Simulation summary

Q: What does HSE06 on r2SCAN+rVV10 geometries give for a free-standing (001) film of 6 cation layers cut from polar orthorhombic (Pca21) HfO2 (polar axis c, with 4 H2O taken up on each face and 1 × (H⁺ taken off on the positive face and H⁺ added on the negative face) per 26 Å² cell) (remark: not checked against measurements)?
A: The surface energy (mean of both faces, relative to the crystal and free H2O at 0 K) is -0.7 J m-2, the formation energy relative to monoclinic P21/c bulk and gas-phase H2O at 0 K is -127.6 meV per cation and the ΔE_bulk of the parent phase relative to the m-phase (P21/c) is 72.4 meV per cation.

Q: What does r2SCAN+rVV10 give for a slab model of the monoclinic Hf0.5Zr0.5O2 (011) surface (P21/c, free-standing, 7 cation layers) (Hf and Zr in alternate planes, bare) (remark: not checked against measurements)?
A: The surface energy (mean of both faces) is 2.0 J m-2, the energy difference E − Em (m: bulk monoclinic P21/c phase) is 681.7 meV per cation and the absolute difference in E_vac between the top and bottom surfaces is 0.40 eV.

Task: estimate the r2SCAN on r2SCAN+rVV10 geometries result for a free-standing (101) film of 5 cation layers cut from tetragonal (P42/nmc) ZrO2 (indexed on a 3.6 × 3.6 × 5.2 Å cell, 2×1 cell, bare) (remark: not checked against measurements).
Answer: surface energy (mean of both faces) 1.2 J m-2, energy difference E − Em (m: bulk monoclinic P21/c phase) 431.1 meV per cation, ΔE_bulk of the parent phase relative to the m-phase (P21/c) 79.8 meV per cation and absolute difference in E_vac between the top and bottom surfaces 0.00 eV

Q: What does r2SCAN on r2SCAN+rVV10 geometries give for a free-standing fluorite-type CeO2 (Fm-3m) nanosheet with (110) faces and 8 cation layers (with 1 NH3 taken up on each face per 42 Å² cell) (remark: not checked against measurements)?
A: The surface energy (mean of both faces, relative to the crystal and free NH3 at 0 K) is 0.9 J m-2, the energy relative to the bulk cubic (fluorite, Fm-3m) phase and free NH3 at 0 K is 303.2 meV per cation and the mean NH3 uptake energy per molecule, relative to the adsorbate-free film (negative if downhill) is -0.739 eV.